Computed values

hydroxylated (0001) surface of α-quartz SiO2 with 9.7 geminal Si-OH groups per nm², etch step (*O)SiF3 + SF4(g) → *OSF3 + SiF4(g) (SF4 breaking the last Si-O back bond; once the site has reacted with 1 HF), 1.44 nm² cell / r2SCAN+rVV10 (remark: the saddle may be that of another motion) / zero-point correction to the activation barrier (from an intermediate) -0.02 eV / zero-point correction to the transition-state energy (relative to the separated reactants) 0.02 eV